First-principles data

[r²SCAN with HSE06 band edges] CuAu-ordered GaAs₀.₅P₀.₅, Si substitutional on Ga, in the growth limit that most favours this defect: formation energy (charge +1, Fermi level at VBM) = -0.53 eV, formation energy (charge 0, Fermi level at VBM) = 1.33 eV, formation energy (charge -1, Fermi level at VBM) = 3.40 eV
[r²SCAN] NdCoC₂(010) surface in Cc, C termination above NdCoC: workfunction = 3.21 eV
[r²SCAN with HSE06 band edges] enargite-type Cu₃PS₄, S self-interstitial (remark: further charges may be stable): photoluminescence linewidth at 300 K for recombination of a valence-band hole with the defect in charge state -1 = 0.25 eV
[r²SCAN with HSE06 band edges] zinc blende Ge₀.₅Si₀.₅ in F4̄3m, In substitutional on Ge: (0/−) CTL above the VBM = 0.14 eV, (0/−) CTL below the CBM = 0.95 eV
[r²SCAN with HSE06 band edges] LiGeBO4 in I-4, Ge on B's site: (+/−) CTL above the VBM = 4.72 eV, (+/−) CTL below the CBM = 2.06 eV
[r²SCAN] ordered Hf₀.₅Zr₀.₅O₂ in Pc, Al–Ga defect pair (Al_Zr–Ga_Hf), alloy in an ordered configuration (remark: the host may rearrange around Al_Zr–Ga_Hf(+1); the host may rearrange around Al_Zr–Ga_Hf(0)): (+/0) CTL above the VBM = 0.16 eV
[r²SCAN+rVV10 with HSE06 band edges] ordered Mg₀.₂₅Hg₀.₇₅S in P4̄3m, antisite S on the Hg sublattice, in the growth limit that most favours this defect: defect formation energy E^f for a mid-gap Fermi level = 1.76 eV
[r²SCAN] EuZn₂Ge₂ in P4/nmm, dilute B substitutional on Ge: dissolution enthalpy under solute-saturated conditions = 1.66 eV, volume change of the host lattice = -17.0 Å³ per solute atom
[HSE06] LaCuOSe in P4/nmm, N substitutional on O: (0/−) CTL above the VBM = 0.04 eV, (0/−) CTL below the CBM = 2.68 eV
[r²SCAN] pyrite-type SiN₂(201) surface, N termination above N and 2 Si: occupied surface-state energy relative to the VBM = 0.90 eV, unoccupied surface-state position below the conduction band edge = 3.22 eV, isotropic part of the surface stress tensor (positive for tension) = 3.1 N/m
[HSE06] ErMoO₄Cl in C2/m, antisite Cl on the O sublattice, on the 8j site with fractional coordinates 0.2, 0.31, 0.15 (remark: 4f levels left out): (+/0) CTL above the VBM = 2.23 eV, (+/0) CTL below the CBM = 1.53 eV
[HSE06] sinoite (Si₂ON₂), interstitial Ti: photoluminescence linewidth at 300 K for recombination of a valence-band hole with the defect in charge state +1 = 0.63 eV